First-principles data

When the Si_C-Mg_Si associate in 4H-silicon carbide (4H polytype, charge +1, spin 1/2, on the hexagonal site of Si and the quasi-cubic site of C, about Cs symmetry, nucleus: Si with 3 Si at 2.30 to 2.47 Å, 2 C at 2.31 to 2.33 Å and 1 Mg at 2.46 Å, part of the defect and with the most spin) is calculated with DFT-HSE06 (remark: this charge is never the stable one; the isotropic part lacks core polarization), the smallest-magnitude principal value of the ²⁹Si hyperfine tensor is 13.8 MHz, the ²⁹Si A-tensor principal component of second-largest magnitude is 79.4 MHz and the ²⁹Si A-tensor eigenvalue of greatest magnitude is 81.3 MHz.